Ti3Mo3Cu7 in R3m was studied in r2SCAN, where its volume equals 13.4 Å³/atom.
Within SCAN, Sn2CGe in P3m1 is found to have a volume of 22.1 Å³/atom.
Within MACE-MPA-0 (machine-learned potential), HfTi3Si4 in Pm (+2% biaxial strain in the (001) plane, other dimensions held) is found to have an energy relative to the unstrained cell of 13.22 meV/atom and a mean in-plane stress, positive in tension of 6.596 GPa.
Within MACE-MPA-0 (machine-learned potential), TiCo6SiGe5 in P6mm (uniaxial strain ε = +0.75% along [0001]) is found to have an energy relative to the unstrained cell of 0.747 meV/atom and a uniaxial stress, positive in tension of 2.427 GPa.
NiPdGeSi in Pmn2_1 (+1% isotropic strain within the (100) plane) was studied in PBE, where its volume equals 14.5 Å³/atom.
Within CHGNet 0.3.0 (machine-learned potential), RuVO4 in Cmmm (remark: doubtful: it relaxed to a cell whose proportions differ from the given one's by over 8%) is found to have a shear modulus (Hill average) of 47.10 GPa, a Young's modulus (Hill average) of 130.0 GPa, a Poisson's ratio (Hill average) of 0.380, a longitudinal speed of sound in a polycrystal of 6.577 km/s, a transverse speed of sound in a polycrystal of 2.898 km/s and an elastic Debye temperature of 442.5 K.
Within PBEsol, CrTeO6 in P4mm (at 5 GPa) is found to have a lattice constant a of 5.120 Å, a lattice constant c of 3.809 Å, a density of 4.582 g/cm³, a mean distance to the nearest neighbour of 1.752 Å, a shortest distance from Cr to its first shell of neighbours of 1.564 Å and a longest distance from Cr to its first shell of neighbours of 1.564 Å.
V2Cr3O8 in P2_1 was studied in PBE+U, where its lattice constant a equals 5.989 Å, its lattice constant b equals 8.497 Å, its lattice constant c equals 6.531 Å and its β of the conventional cell equals 116.4 °.
Pt3S2Se4 in C2/m (-2.4% isotropic strain within the (001) plane) was studied in optB88-vdW (remark: doubtful: it relaxed to a cell whose proportions differ from the given one's by over 8%), where its volume equals 21.1 Å³/atom.
GeInGa3Te7 in P3m1 was studied in LAK, where its density of states within about 0.4 eV of the Fermi level equals 0.330 states/eV per atom.
Within PBE, ZrCrN2 in P4/mmm is found to have a volume of 10.9 Å³/atom.
Hg3S2Te in C2 (+1.2% isotropic strain within the (100) plane) was studied in HSE06, where its calculated band gap equals 1.22 eV.
Within PBEsol, AlScIn2O6 in P-6m2 (remark: doubtful) is found to have a hole mass (harmonic mean over directions) of 2.610 m_e.
antiperovskite AlLa3C (-1.5% isotropic strain within the (001) plane) was studied in PBE, where its energy relative to the unstrained cell equals 4.942 meV/atom and its mean in-plane stress, positive in tension equals -1.913 GPa.
A sheet of As6SSe4Te4 (on the lattice of Sb6SSe4Te4) was studied in r2SCAN (remark: doubtful: a control may not isolate what it is meant to, or may not be quite as described), where its electron affinity equals 4.48 eV.
Within PBEsol, Al5InN4As2 in Cm (-1.2% uniaxial strain along [001]) is found to have a volume of 14.6 Å³/atom.
Within PBE, ordered Mg2Sn0.5Si0.5O4 in F-43m (+3% biaxial strain in (001), no Poisson relaxation) is found to have a mean electron mass of 0.31 m_e.
calcium titanium sulfide (CaTiS3) in P4mm was studied in PBE, where its volume equals 24.1 Å³/atom.
AlIn2N3 in P3m1 was studied in PBE, where its elastic constant C33 equals 292.6 GPa, its elastic constant C44 equals 52.31 GPa, its Poisson's ratio (Hill average) equals 0.303, its Vickers hardness (empirical estimate) equals 9.542 GPa, its longitudinal speed of sound in a polycrystal equals 6.199 km/s and its transverse speed of sound in a polycrystal equals 3.293 km/s.
PbSnCs2I6 in P4/mmm was studied in PBEsol (remark: without LO-TO splitting), where its top optical phonon equals 121 cm-1.
Ni3Pb2F10 in C2/m was studied in r2SCAN, where its largest spin moment on one atom equals 1.760 μB.
ordered Ga0.5Al0.5P in P-4m2 (-1% isotropic strain within the (001) plane) was studied in PBE, where its lowest optical phonon at the zone centre (negative if imaginary) equals 120.4 cm⁻¹, its mean electronic relative permittivity equals 9.296 and its long-wavelength refractive index (mean over directions) equals 3.049.
FeMnIn2O6 in P-6m2 (applied [0001]–[1-100] shear of +1.12%) was studied in PBE, where its net moment equals 0.86 μB/atom.
Within r2SCAN, W3TaS8 in Pmm2 (+1% isotropic strain within the (010) plane) is found to have a density of states within about 0.4 eV of the Fermi level of 0.197 states/eV per atom.
Within r2SCAN, Sc2MnO4 in P4/ncc is found to have a largest spin moment on one atom of 3.480 μB.
Within PBEsol, ordered Hf0.5Ti0.5Si in P2_1/m (+3% isotropic strain within the (100) plane) is found to have a density of states within about 0.2 eV of the Fermi level of 0.302 states/eV per atom, an energy relative to the unstrained cell of 27.07 meV/atom and a mean in-plane stress, positive in tension of 8.527 GPa.
Within PBEsol, Hf2Ba2P3Cl3 in P-6m2 (-4.5% isotropic strain within the (0001) plane) is found to have a strain normal to the (0001) plane of 2.190 %.
NbTiSr2O6 in P4/mmm (uniaxial strain ε = +0.8% along [001]) was studied in PBEsol, where its volume equals 12.5 Å³/atom.
Within PET-OMat-S (machine-learned potential), Pd2Si in Fm-3m (+0.5% biaxial strain in the (001) plane) is found to have an energy relative to the unstrained cell of 0.329 meV/atom and a mean in-plane stress, positive in tension of 0.716 GPa.
TaCr in Cmmm was studied in r2SCAN, where its lowest optical phonon at the zone centre (negative if imaginary) equals 212.0 cm⁻¹.
ordered BaZr0.5Ti0.5O3 in P4/mmm (uniaxial strain ε = +1.5% along [110]) was studied in PBEsol, where its volume equals 13.8 Å³/atom.
ordered ZrSi0.5Ge0.5 in Pmn2_1 was studied in PET-OMat-S (machine-learned potential), where its volume equals 18.4 Å³/atom.